Calculated properties

At the PBE0-D3(BJ)//ωB97X-D3(BJ) level, the gas-phase dissociative electron attachment e⁻ + Al(CH2Ph)Cl2 → AlCl2⁻ + CH2Ph (remark: not checked against measurements) shows a thermochemical threshold energy at 0 K of 0.64 eV.
According to B2GP-PLYP-D3(BJ)//ωB97X-D3(BJ), the gas-phase dissociative ionization e⁻ + GeH(CF3) → GeH⁺ + CF3 + 2 e⁻ (remark: not checked against measurements) has a thermochemical threshold energy at 0 K of 10.38 eV.
At the r²SCAN-D4//ωB97X-D3(BJ) level, gas-phase negative ion formation via e⁻ + AlCl(OSiH3) → Al(OSiH3) + Cl⁻ (remark: not checked against measurements) shows a thermochemical threshold energy at 0 K of -0.29 eV.
At the ωB97M-V//ωB97X-D3(BJ) level, dissociative electron ionisation of an isolated WOCl$_{4}$(OH$_{2}$) molecule into WOCl$_{4}$⁺, neutral H$_{2}$O and 2 outgoing electrons (remark: not checked against measurements) shows a thermochemical threshold energy at 0 K of 11.03 eV.
At the r²SCAN-D4//ωB97X-D3(BJ) level, the gas-phase dissociative ionization e⁻ + Ru(allyl)Br(CO)2 → Ru(allyl)(CO)2 + Br⁺ + 2 e⁻ (remark: not checked against measurements) shows a thermochemical threshold energy at 0 K of 14.58 eV.
At the r²SCAN-D4//ωB97X-D3(BJ) level, the ReF$_{4}$⁺ + F + 2e⁻ channel in electron ionization of gaseous ReF$_{5}$ (remark: not checked against measurements) shows a thermochemical threshold energy at 0 K of 13.81 eV.
According to B2GP-PLYP-D3(BJ)//ωB97X-D3(BJ), the reaction SnHI$_{2}$(g) + e⁻ → SnI$_{2}$⁺(g, rearranged) + H⁻(g) + e⁻ (remark: not checked against measurements) has a thermochemical threshold energy at 0 K of 9.20 eV.
At the B2GP-PLYP-D3(BJ)//ωB97X-D3(BJ) level, the reaction CS$_{2}$(g) + e⁻ → CS⁺(g) + S⁻(g) + e⁻ (remark: not checked against measurements; spin-contaminated) shows a thermochemical threshold energy at 0 K of 14.11 eV.
At the CCSD(T)//ωB97X-D3(BJ) level, the gas-phase ion-pair formation e⁻ + SeBr4 → SeBr3⁺ + Br⁻ + e⁻ (remark: not checked against measurements) shows a thermochemical threshold energy at 0 K of 5.78 eV.
According to B2GP-PLYP-D3(BJ)//ωB97X-D3(BJ), the gas-phase dissociative electron attachment e⁻ + SeCl(OiPr) → SeCl + OiPr⁻ (remark: not checked against measurements) has a thermochemical threshold energy at 0 K of 0.66 eV.
According to ωB97M-V//ωB97X-D3(BJ), the gas-phase ion-pair formation e⁻ + InFI → InF⁺ + I⁻ + e⁻ (remark: not checked against measurements) has a thermochemical threshold energy at 0 K of 7.74 eV.
According to ωB97M-V//ωB97X-D3(BJ), the gas-phase dissociative ionization e⁻ + SiH3(iPr) → SiH2(iPr)⁺ + H + 2 e⁻ (remark: not checked against measurements) has a thermochemical threshold energy at 0 K of 10.77 eV.
According to r²SCAN-D4//ωB97X-D3(BJ), the gas-phase dissociative ionization e⁻ + TiCl(NMe2)2 → Ti(NMe2)2⁺ + Cl + 2 e⁻ (remark: not checked against measurements) has a thermochemical threshold energy at 0 K of 10.90 eV.
At the B2GP-PLYP-D3(BJ)//ωB97X-D3(BJ) level, the gas-phase dissociative electron attachment e⁻ + SnCl4(NCMe) → SnCl3(NCMe) + Cl⁻ (NCMe: acetonitrile) (remark: not checked against measurements) shows a thermochemical threshold energy at 0 K of -0.10 eV.
At the B2GP-PLYP-D3(BJ)//ωB97X-D3(BJ) level, the gas-phase ion-pair formation e⁻ + LaCl3 → LaCl2⁺ + Cl⁻ + e⁻ (remark: not checked against measurements) shows a thermochemical threshold energy at 0 K of 7.68 eV.
According to PBE0-D3(BJ)//ωB97X-D3(BJ), the electron-induced dipolar dissociation of gaseous Se(NH$_{2}$)$_{2}$ into Se(NH$_{2}$)⁺ and NH$_{2}$⁻ (remark: not checked against measurements) has a thermochemical threshold energy at 0 K of 10.31 eV.
At the B2GP-PLYP-D3(BJ)//ωB97X-D3(BJ) level, the dissociative attachment process e + P(O)H → H + PO⁻ in the gas phase (remark: not checked against measurements) shows a thermochemical threshold energy at 0 K of 1.62 eV.
At the ωB97M-V//ωB97X-D3(BJ) level, the gas-phase dissociative electron attachment e⁻ + CMe4 → CH2tBu + H⁻ (parent molecule: neopentane) (remark: not checked against measurements) shows a thermochemical threshold energy at 0 K of 3.59 eV.
According to PBE0-D3(BJ)//ωB97X-D3(BJ), the gas-phase dissociative ionization e⁻ + IrOI → IrO⁺ + I + 2 e⁻ (remark: not checked against measurements; a ground state's spin is unsure) has a thermochemical threshold energy at 0 K of 12.09 eV.
At the B2GP-PLYP-D3(BJ)//ωB97X-D3(BJ) level, the gas-phase dissociative electron attachment e⁻ + GeCl(NH2)3 → Ge(NH2)3⁻ + Cl (remark: not checked against measurements) shows a thermochemical threshold energy at 0 K of 2.77 eV.
According to r²SCAN-D4//ωB97X-D3(BJ), the gas-phase dissociative ionization e⁻ + AuMe(PMe3) → Au(PMe3) + CH3⁺ + 2 e⁻ (remark: not checked against measurements) has a thermochemical threshold energy at 0 K of 13.20 eV.
According to PBE0-D3(BJ)//ωB97X-D3(BJ), the gas-phase dissociative ionization e⁻ + SbF2 → SbF + F⁺ + 2 e⁻ (remark: not checked against measurements) has a thermochemical threshold energy at 0 K of 21.83 eV.
At the r²SCAN-D4//ωB97X-D3(BJ) level, the gas-phase dissociative electron attachment e⁻ + MoF(OH) → MoF⁻ + OH (remark: not checked against measurements; a ground state's spin is unsure) shows a thermochemical threshold energy at 0 K of 3.50 eV.
At the PBE0-D3(BJ)//ωB97X-D3(BJ) level, the dissociative attachment process e + CrO$_{2}$F → O⁻ + CrOF in the gas phase (remark: not checked against measurements) shows a thermochemical threshold energy at 0 K of 2.88 eV.
According to B2GP-PLYP-D3(BJ)//ωB97X-D3(BJ), the gas-phase dissociative electron attachment e⁻ + Mg(OH)(OiPr) → Mg(OiPr)⁻ + OH (remark: not checked against measurements) has a thermochemical threshold energy at 0 K of 3.44 eV.
According to ωB97M-V//ωB97X-D3(BJ), the gas-phase dissociative ionization e⁻ + SiH2(AsH3) → SiH2 + AsH3⁺ + 2 e⁻ (remark: not checked against measurements) has a thermochemical threshold energy at 0 K of 10.43 eV.
At the PBE0-D3(BJ)//ωB97X-D3(BJ) level, the gas-phase dissociative electron attachment e⁻ + Ga(tBu)2 → Ga(tBu) + tBu⁻ (remark: not checked against measurements) shows a thermochemical threshold energy at 0 K of 1.19 eV.
According to PBE0-D3(BJ)//ωB97X-D3(BJ), the W(OH)⁺ + O + 2e⁻ channel in electron ionization of gaseous WO(OH) (remark: not checked against measurements) has a thermochemical threshold energy at 0 K of 14.87 eV.
At the B2GP-PLYP-D3(BJ)//ωB97X-D3(BJ) level, the gas-phase DEA pathway of RuCl3(OH) with RuCl3⁻ as the ionic fragment and OH as the neutral fragment (remark: not checked against measurements) shows a thermochemical threshold energy at 0 K of -0.89 eV.
At the r²SCAN-D4//ωB97X-D3(BJ) level, the gas-phase ion-pair formation e⁻ + C2HF3 → CF2=CH⁺ + F⁻ + e⁻ (parent molecule: trifluoroethylene) (remark: not checked against measurements; a ground state's spin is unsure) shows a thermochemical threshold energy at 0 K of 11.74 eV.
According to r²SCAN-D4//ωB97X-D3(BJ), the gas-phase dissociative electron attachment e⁻ + (SiMeCl2)2 → CH3SiClSiCl2CH3 + Cl⁻ (parent molecule: 1,1,2,2-tetrachloro-1,2-dimethyldisilane) (remark: not checked against measurements) has a thermochemical threshold energy at 0 K of 1.04 eV.
At the B2GP-PLYP-D3(BJ)//ωB97X-D3(BJ) level, the gas-phase dissociative electron attachment e⁻ + butyrolactone → C4H5O2 (SMILES O=C1[CH]CCO1) + H⁻ (parent molecule: γ-butyrolactone) (remark: not checked against measurements) shows a thermochemical threshold energy at 0 K of 3.44 eV.